Crystal	Space group	Case	Method	Remark	Anisotropic component (A∥ − A_iso)/2 of the ⁹¹Zr hyperfine tensor [MHz]
m-ZrO₂	-	Hf_Zr–Al_Zr center, charge 0, spin 1/2, about C1 symmetry, nucleus: Zr with 7 O at 2.05 to 2.32 Å, 2.32 Å from the atom with the most spin	HSE06 hybrid DFT	a lower, rearranged state exists; the isotropic part lacks core polarization	0.56
ordered Hf₀.₅Zr₀.₅O₂	#7	Hᵢ–Al_Zr center, polar orthorhombic phase, Hf and Zr in alternate (001) planes, charge -1, spin 1/2, about C1 symmetry, nucleus: Zr with 7 O at 2.06 to 2.28 Å, 3.47 Å from the atom with the most spin	PBEsol on HSE06 geometries	hardly checked against measurements for such a metal; this charge is never the stable one; the orbital term is left out, and may be large; the isotropic part lacks core polarization	-3.20